First-principles data

According to PET-MAD-S 1.6+D3(BJ) (machine-learned potential), AlGaInAs3 (space group P3m1) (-3% strain applied along the [0001] axis) has a ΔE vs. the undeformed cell of 8.367 meV atom⁻¹ and a σ (uniaxial, tension positive) of -3.620 GPa.